{"formula": "CH3C(C)NC(CH3)NC(CH2)CH2* dissociation into CH3C(N)NC(CH2)CH2* and CH3CC* on Cu(111)", "xc": "RPBE//rev-vdW-DF2", "remark": "not checked against measurements", "ΔE of reaction with adsorbates at infinite separation [eV]": -0.08}